Computed values

Formula; Case; Functional; Remark; Result
(101)-oriented alpha-cristobalite SiO2 with 4.9 Q3 Si-OH surface sites per nm²; "band of the Si-O stretch of OH bonded to Si (the lower in wavenumber of 2 such; 2 modes per cell) at the reacting site after the step O-Ru(C5H5)(CO)2* + H2O → O-Ru(OH)(CO)2* + CpH (earlier: RuCpEt(CO)2 binds at O-H and loses Et as C2H6), 1.6 nm² cell"; r2SCAN+rVV10; the product may have lower forms; "mean length of the stretching bonds 1.626 Å; Cartesian force constant between the bond's two atoms (along the bond) 27.0 eV/Å²; share of the named motion in the band 77 %"
InGaZnO4 (amorphous, surface OH: 6.9 nm⁻²); band of the O-H stretch of OH bonded to two Zn (one mode per cell) at the reacting site before the step O-H* + AlMe3 → O-AlMe2* + CH4, 1.2 nm² cell; PBEsol; one small patch, and a learned potential made the glass; mean length of the stretching bonds 0.976 Å
α-Al2O3(0001) (hydroxylated, bridging OH: 15.3 nm⁻²); "band of the C-C stretch of CH bonded to two C (mixed with the antisymmetric deformation of CH3 bonded to C; bend of CH bonded to two C; the lower in wavenumber of 2 such; one mode per cell) at the reacting site after the step O-H* + Hf(MeCp)2Me(OMe) → O-Hf(MeCp)2(OMe)* + CH4, 1.4 nm² cell"; r2SCAN+rVV10; the product may have lower forms; "mean length of the stretching bonds 1.393 Å; Cartesian force constant between the bond's two atoms (along the bond) 32.8 eV/Å²; share of the named motion in the band 40 %"
hydroxylated monoclinic HfO2(-111), with 2.3 terminal OH and 2.3 bridging OH per nm²; "band of the Hf-O stretch of O bonded to Hf and Mo (mixed with the antisymmetric Hf-O stretch of O bonded to three Hf and Mo; Mo-O stretch of O bonded to three Hf and Mo; one mode per cell) at the reacting site after the step O-H* + MoO2Cl2 → O-MoO2Cl* + HCl, 1.3 nm² cell"; PBEsol; the product may have lower forms; mean length of the stretching bonds 2.197 Å
clean Cu(111); band of the symmetric Cu-O stretch of O bonded to three Cu (one mode per cell) at the reacting site after the step MoO2Cl2 → MoOCl2* + O*, 0.9 nm² cell; rev-vdW-DF2; the product may have lower forms; mean length of the stretching bonds 1.885 Å
Si(110) surface with all other sites capped by H; band of the Ge-H stretch of GeH bonded to Ge and two Si (one mode per cell) at the reacting site before the step CH3* + H* → CH4(g) (at two bonded surface atoms (Ge-CH3 and Ge-H)), 1.3 nm² cell; PBEsol; -; mean length of the stretching bonds 1.550 Å
amorphous Si3N4 with 4.3 NH2 and 4.3 NH per nm²; "band of the antisymmetric N-H stretch of NH2 bonded to Si (the lower in wavenumber of 2 such; one mode per cell) at the reacting site before the step N-H* + HfCl4 → N-HfCl3* + HCl, 1.2 nm² cell"; rev-vdW-DF2; one small patch, and a learned potential made the glass; mean length of the stretching bonds 1.024 Å
clean Ru(0001); band of the symmetric C-H stretch of CH3 bonded to C (2 modes per cell) at the reacting site before the step ZnEt* → Zn* + Et* (earlier: ZnEt2 dissociates at its bond to Et), 1.0 nm² cell; PBEsol; -; mean length of the stretching bonds 1.106 Å
clean Ir(111); band of the Ir-C stretch of CH3 bonded to Al and Ir (one mode per cell) at the reacting site before the step Cl* + AlMe2* → AlMe2Cl (earlier: AlMe2Cl monomer dissociates at its bond to Cl), 1.0 nm² cell; rev-vdW-DF2; -; mean length of the stretching bonds 2.172 Å
AlN(10-10) (bare); "band of the symmetric N-C stretch of CH3 bonded to N (the lower in wavenumber of 2 such; one mode per cell) at the reacting site after the step Hf(NMe2)4 → Hf(NMe2)3* + NMe2*, 0.9 nm² cell"; PBEsol; the product may have lower forms; mean length of the stretching bonds 1.471 Å
bare Mo(110); band of the symmetric Mo-C stretch of CH3 bonded to three Mo (one mode per cell) at the reacting site after the step AlMe3 → AlMe2* + Me*, 1.1 nm² cell; PBEsol; the product may have lower forms; mean length of the stretching bonds 2.303 Å
bare Rh(111); band of the C-H stretch of CH bonded to two C and Ru (5 modes per cell) at the reacting site after the step RuCp2 → Ru(C5H5)* + C5H5*, 1.0 nm² cell; r2SCAN+rVV10; the product may have lower forms; "mean length of the stretching bonds 1.080 Å; Cartesian force constant between the bond's two atoms (along the bond) 34.0 eV/Å²"